formula & symmetry & method & smallest cell that fits InP(001) within 2% [Å²] & strain at the best simple match to InP(001) [%] \\
\hline
Co$_3$FeGe & Cmcm & r2SCAN meta-GGA & 140 & 4.1 \\